Calculated properties

Crystal, Space group, System, Functional, Remark, Result
C4N5Se3, "P-1, no. 2", -, rVV10, "doubtful: the average over energy may be far from the value at the Fermi level itself, and can even change the other way", density of states within about 0.4 eV of the Fermi level 0.189 states/eV per atom
Cu3SbTe4, "Fmm2, no. 42", I-4 order, r2SCAN, -, density of states within about 0.4 eV of the Fermi level 0.357 states/eV per atom
Pt3ZnPbSb, P21/m, -, r2SCAN, -, density of states within about 0.4 eV of the Fermi level 0.351 states/eV per atom; energy relative to the Amm2 order -10.82 meV/atom
C2HfN5Nb6, "Imm2, no. 44", at 8 GPa, PBEsol, -, density of states within about 0.4 eV of the Fermi level 0.405 states/eV per atom
NbS8Sn2Ti, "P3m1, no. 156", -, r2SCAN+D3(BJ), -, density of states within about 0.4 eV of the Fermi level 0.265 states/eV per atom; shear modulus (Hill average) 26.43 GPa; Young's modulus (Hill average) 65.07 GPa; elastic constant C11 149.3 GPa; elastic constant C12 35.67 GPa; elastic constant C13 10.67 GPa
CaCl4Cu, "I4/mcm, no. 140", -, optPBE-vdW, -, density of states within about 0.4 eV of the Fermi level 0.224 states/eV per atom; spin polarisation near the Fermi level -3.75 %; largest spin moment on one atom 0.476 μB
CoNb2Ru5Ta2, "Cm, no. 8", Cm order with 60% unlike pairs, r2SCAN, -, density of states within about 0.4 eV of the Fermi level 0.578 states/eV per atom; energy relative to the Cm order with 80% unlike pairs -0.259 meV/atom
Ag2AuCu5In6Sn2, "Fmm2, no. 42", -1.2% biaxial strain in the (010) plane, PBEsol, doubtful, density of states within about 0.4 eV of the Fermi level 0.304 states/eV per atom; energy relative to the unstrained cell 2.017 meV/atom